Computed values

[transition-state theory on r²SCAN+rVV10 (no better than guessing on published processes)] bare Mo(110) versus amorphous Si3N4 with 4.3 NH2 and 4.3 NH per nm², initial uptake of dicarbonyl(methylcyclopentadienyl)(nitrosyl)molybdenum after the inhibitor (dimethylamino)trimethylsilane (100 Pa; a layer with a one-molecule gap in each cell wherever it stays), precursor at 10 Pa (remark: this method missed its lab check on sticking probabilities; first steps on ideal surfaces, not a film's selectivity; one patch of a glass that a learned potential made; the slab has a lower form; this approach missed its lab check on selectivity; uptake on Mo(110) may be too high): log10 of the uptake rate ratio of Mo(110) to Si3N4 at 150 °C = 11.4, log10 of the uptake rate ratio of Mo(110) to Si3N4 at 250 °C = 10.3, log10 of the uptake rate ratio of Mo(110) to Si3N4 at 350 °C = 9.5